V4HfO12 (Pbcn)
functional: r2SCAN
ρ_calc: 3.01 g cm⁻³
energy above the convex hull of competing phases: 65 meV/atom
cohesion energy: 6.15 eV per atom

InZnCsTe3 (C2/c)
functional: HSE06
calculated E_gap: 2.22 eV